r²SCAN on r²SCAN+rVV10 geometries predicts that a C atom (in C4H12NSi; bonded to 3 H and C; one of 2 alike) of the adsorbed product of the step N-H* + SiH2(NEt2)2 → N-SiH2(NEt2)* + HNEt2 on fully NH-covered TiN(111), with NH on the N sites that continue the bulk lattice (adsorption density 1.08 nm⁻²) (remark: an idealized termination; the product may have lower forms) has a ground-state QTAIM charge of C of 0.04 e and a max–min spread in initial-state C 1s chemical shifts among like atoms of 0.10 eV.